{"compound": "Ag1 La1 Sn1", "space_group": "P4/nmm, no. 129", "method": "MACE-MPA-0 (machine-learned potential)", "E_f [eV/atom]": -0.62}
{"compound": "Ga1 K1 S2", "space_group": "I4/mcm, no. 140", "method": "HSE", "computed direct band gap [eV]": 4.141}
{"compound": "C4 Ge1 Si3 Sn2", "space_group": "R3m, no. 160", "method": "r²SCAN", "mean atomic volume [Å^3/atom]": 14.5}
{"compound": "Bi1 Br3 Cl3 Hg1 Na1", "space_group": "P1, no. 1", "method": "SOGGA", "remark": "doubtful: it includes the strain energy of another functional's geometry", "E_f [eV/atom]": -0.99}